{"compound": "rutile germanium dioxide", "space_group": "P42/mnm", "system": "vanadium at the germanium position, charge -1, spin 1, about D2h symmetry, nucleus: O with 3 Ge at 1.87 to 1.92 Å, 3.94 Å from the atom with the most spin, mean of 8 alike", "method": "DD-PBE0 on HSE06 geometries", "isotropic ¹⁷O hyperfine coupling a [MHz]": -0.49, "axial ¹⁷O hyperfine coupling b (A∥ = a + 2b) [MHz]": -0.18, "quadrupole coupling eQVzz/h of ¹⁷O [MHz]": 7.96, "net spin on the atom (in its Voronoi cell) [electrons]": 0.001}
{"compound": "monoclinic ZrO2", "space_group": "P21/c", "system": "C on O's site next to N on O's site, charge 0, spin 1/2, on the O site with 4 Zr at a mean 2.21 Å and the O site with 3 Zr at a mean 2.09 Å, about C1 symmetry, nucleus: O with 4 Zr at 2.12 to 2.28 Å, 3.4 Å from the atom with the most spin", "method": "r2SCAN on HSE06 geometries", "remark": "this charge is never the stable one; in a test radical the isotropic part was over 25% off the all-electron value", "isotropic ¹⁷O hyperfine coupling a [MHz]": -9.24, "axial ¹⁷O hyperfine coupling b (A∥ = a + 2b) [MHz]": -2.41}
{"compound": "monoclinic HfO2", "space_group": "P21/c", "system": "C on O's site next to Ca on Hf's site, charge -1, spin 1/2, on the O site with 3 Hf at a mean 2.08 Å, about C1 symmetry, nucleus: O with 3 Hf at 2.05 to 2.09 Å, 2.76 Å from the atom with the most spin", "method": "HSE06", "isotropic ¹⁷O hyperfine coupling a [MHz]": -12.5, "axial ¹⁷O hyperfine coupling b (A∥ = a + 2b) [MHz]": -4.60, "net spin on the atom (in its Voronoi cell) [electrons]": 0.029, "net s spin on the atom (in its PAW sphere) [electrons]": 0.002, "net p spin on the atom (in its PAW sphere) [electrons]": 0.021}
{"compound": "hexagonal lanthanum oxide", "space_group": "P-3m1", "system": "nickel at the lanthanum position (Ni_La), charge +1, spin 2, about Cs symmetry, nucleus: O with 5 La at 2.67 to 2.81 Å and 4 O at 2.96 to 3.03 Å, 3.34 Å from the atom with the most spin", "method": "PBEsol on HSE06 geometries", "remark": "a lower, rearranged state exists", "isotropic ¹⁷O hyperfine coupling a [MHz]": -4.21, "axial ¹⁷O hyperfine coupling b (A∥ = a + 2b) [MHz]": -16.5, "quadrupole coupling eQVzz/h of ¹⁷O [MHz]": -7.26, "net spin on the atom (in its Voronoi cell) [electrons]": 0.473}
{"compound": "alpha-Al2O3", "space_group": "R-3c", "system": "Cr on Al's site, charge +1, spin 1, about C1 symmetry, nucleus: O with 1 Cr at 1.84 Å and 3 Al at 1.89 to 2.04 Å, 1.84 Å from the atom with the most spin", "method": "HSE06", "isotropic ¹⁷O hyperfine coupling a [MHz]": 3.18, "axial ¹⁷O hyperfine coupling b (A∥ = a + 2b) [MHz]": -3.40, "quadrupole coupling eQVzz/h of ¹⁷O [MHz]": -2.81, "field-gradient asymmetry η": 0.48, "net spin on the atom (in its Voronoi cell) [electrons]": 0.004, "net s spin on the atom (in its PAW sphere) [electrons]": -0.001}
{"compound": "magnesium oxide", "system": "nitrogen–hydrogen defect pair (N_O–H_i), charge -1, spin 1/2, about Cs symmetry, nucleus: O with 1 H at 1.92 Å and 6 Mg at 2.04 to 2.25 Å, 1.92 Å from the atom with the most spin", "method": "HSE06", "remark": "this charge is never the stable one", "isotropic ¹⁷O hyperfine coupling a [MHz]": -88.8, "axial ¹⁷O hyperfine coupling b (A∥ = a + 2b) [MHz]": -19.1, "quadrupole coupling eQVzz/h of ¹⁷O [MHz]": -0.38, "field-gradient asymmetry η": 0.04, "net spin on the atom (in its Voronoi cell) [electrons]": 0.113, "net s spin on the atom (in its PAW sphere) [electrons]": 0.011}
{"compound": "ordered Hf0.5Zr0.5O2", "space_group": "Pc", "system": "gold at the hafnium position (Au_Hf), polar orthorhombic phase, Hf and Zr in alternate (001) planes, charge 0, spin 1/2, about C1 symmetry, nucleus: O with 1 Au at 2.04 Å, 2 Zr at 2.20 to 2.31 Å and 1 Hf at 2.29 Å, 2.85 Å from the atom with the most spin", "method": "r2SCAN on HSE06 geometries", "remark": "in a test radical the isotropic part was over 25% off the all-electron value", "isotropic ¹⁷O hyperfine coupling a [MHz]": -8.36, "axial ¹⁷O hyperfine coupling b (A∥ = a + 2b) [MHz]": -4.56}
{"compound": "low quartz (silica)", "system": "sulfur–zirconium defect pair (S_O–Zr_Si), charge +3, spin 1/2, about C1 symmetry, nucleus: O with 1 Si at 1.66 Å and 1 Zr at 1.88 Å, 2.92 Å from the atom with the most spin", "method": "DD-PBE0 on HSE06 geometries", "isotropic ¹⁷O hyperfine coupling a [MHz]": -8.06, "axial ¹⁷O hyperfine coupling b (A∥ = a + 2b) [MHz]": -2.39, "quadrupole coupling eQVzz/h of ¹⁷O [MHz]": -2.91, "net spin on the atom (in its Voronoi cell) [electrons]": 0.020}
{"compound": "beta-gallium oxide", "system": "iron–zirconium defect pair (Fe_Ga–Zr_Ga), charge +1, spin 5/2, on the Ga site with 6 O at a mean 2.00 Å and the Ga site with 6 O at a mean 2.00 Å, about C1 symmetry, nucleus: O with 3 Ga at 1.87 to 2.09 Å and 1 Fe at 2.05 Å, 2.05 Å from the atom with the most spin", "method": "HSE06", "isotropic ¹⁷O hyperfine coupling a [MHz]": -10.7, "axial ¹⁷O hyperfine coupling b (A∥ = a + 2b) [MHz]": -2.91, "quadrupole coupling eQVzz/h of ¹⁷O [MHz]": -2.55, "field-gradient asymmetry η": 0.29, "net spin on the atom (in its Voronoi cell) [electrons]": 0.091, "net s spin on the atom (in its PAW sphere) [electrons]": 0.006}
{"compound": "cubic Y2O3", "space_group": "Ia-3", "system": "Sb on Y's site, charge +1, spin 1/2, on the Y site with 6 O at a mean 2.28 Å, about C3 symmetry, nucleus: O with 1 Sb at 2.12 Å and 3 Y at 2.32 to 2.40 Å, 2.12 Å from the atom with the most spin, mean of 3 alike", "method": "DD-PBE0 on HSE06 geometries", "remark": "this charge is never the stable one", "isotropic ¹⁷O hyperfine coupling a [MHz]": -53.0, "axial ¹⁷O hyperfine coupling b (A∥ = a + 2b) [MHz]": -12.8, "quadrupole coupling eQVzz/h of ¹⁷O [MHz]": -4.52, "net spin on the atom (in its Voronoi cell) [electrons]": 0.082}
{"compound": "zircon-type hafnium silicate", "system": "cobalt at the hafnium position (Co_Hf), charge -3, spin 1, about C2v symmetry, nucleus: O with 1 Si at 1.60 Å, 1 Hf at 2.00 Å and 1 Co at 2.25 Å, 2.25 Å from the atom with the most spin, mean of 2 alike", "method": "HSE06", "isotropic ¹⁷O hyperfine coupling a [MHz]": -10.0, "axial ¹⁷O hyperfine coupling b (A∥ = a + 2b) [MHz]": -2.10, "quadrupole coupling eQVzz/h of ¹⁷O [MHz]": -3.61, "field-gradient asymmetry η": 0.11, "net spin on the atom (in its Voronoi cell) [electrons]": 0.011, "net s spin on the atom (in its PAW sphere) [electrons]": 0.002}